- ErPSe₄ in P1̄, no. 2: hybrid DFT (HSE06) (remark: 4f levels left out) calculated bandgap 2.01 eV
- Sn₁₈Hf₃₆LiP₁₇ in P3̄m1, no. 164: DFT (r2SCAN) calculated bandgap 0.00 eV
- Ga2GeTe in I-42d: G0W0 with spin-orbit coupling calculated bandgap 0.90 eV
- Cd3O2(SO4) in P-1: HSE06 with spin-orbit coupling calculated bandgap 3.16 eV
- In8Rh(PF6)7F6 in P1: hybrid DFT (HSE06) calculated bandgap 1.94 eV
- Lu2SeS2 in Immm: hybrid DFT (HSE06) calculated bandgap 2.61 eV
- GeNb₂O₆ in Pnma, no. 62: hybrid DFT (HSE06) calculated bandgap 2.61 eV
- Sn13O10F6 in C2/c: hybrid DFT (HSE06) calculated bandgap 3.02 eV
- Mg₂GeSiN₄ in Pc, no. 7: hybrid DFT (HSE06) calculated bandgap 4.91 eV
- ordered RbSe₀.₅S₀.₅ in Cmcm, no. 63: r2SCAN+rVV10 calculated bandgap 1.28 eV
- CdCuAgSiS₄ in I4̄, no. 82: HSE06 with spin-orbit coupling calculated bandgap 2.10 eV
- Cu2ZnSiS4 in Pmn21: r2SCANh calculated bandgap 2.53 eV [expt.: optical gap = 3.25 eV (orthorhombic wurtz-stannite, optical band edge)]
- MoNiP2 in P63/mmc: DFT (r2SCAN) calculated bandgap 0.00 eV
- silver metaborate in Cc, no. 9: DFT (r2SCAN) calculated bandgap 1.69 eV
- Fe₂Ca₂O₇ in Fd3̄m, no. 227: r2SCAN+U calculated bandgap 0.00 eV
- MnAs₂Se₄ in R3̄m, no. 166: hybrid DFT (HSE06) calculated bandgap 1.03 eV
- LiCa₇O₁₆ in P1, no. 1: r2SCAN0 calculated bandgap 2.90 eV
- SnPt₂Gd in P6₃/mmc, no. 194: DFT (r2SCAN) calculated bandgap 0.00 eV
- Cd3BeTe4 in P-43m: hybrid DFT (HSE06) calculated bandgap 2.03 eV
- Zr3TeCl7 in P3m1: hybrid DFT (HSE06) calculated bandgap 1.11 eV
- InCdAgSe₃ in Cm, no. 8: r2SCAN+rVV10 calculated bandgap 0.18 eV
- Ni₄ScP₂ in P4₂/mnm, no. 136: DFT-LDA calculated bandgap 0.00 eV
- Bi₁₂CaSr₇O₃₈ in R3, no. 146: r2SCANh calculated bandgap 1.54 eV
- V₃Si₂O₈ in P2₁/c, no. 14: hybrid DFT (HSE06) calculated bandgap 1.71 eV
- AgTl₃Te₂ in P2₁/c, no. 14: hybrid DFT (HSE06) calculated bandgap 0.91 eV
- MoScO₄ in Pbcn, no. 60: hybrid DFT (HSE06) calculated bandgap 1.33 eV
- PdSrF₄ in I4/mcm, no. 140: hybrid DFT (HSE06) calculated bandgap 3.62 eV
- Ba2MgTeO6 in Fm-3m: hybrid DFT (HSE06) calculated bandgap 3.94 eV
- Li4Ni3MnFe2W2O16 in Cm: r2SCAN+U calculated bandgap 1.33 eV
- Hf₃ThN₅ in Cmcm, no. 63: hybrid DFT (HSE06) calculated bandgap 0.00 eV
- calcium gallium sulfide in Cccm, no. 66: DD-RSH-CAM with spin-orbit coupling calculated bandgap 4.45 eV [expt.: CaGa2S4 (orthorhombic, Fddd): band gap = 4.2 eV]
- tetragonal BiOBr in P4/nmm: hybrid DFT (HSE06) calculated bandgap 3.14 eV [expt.: optical gap = 2.7 eV (indirect, from absorption edge)]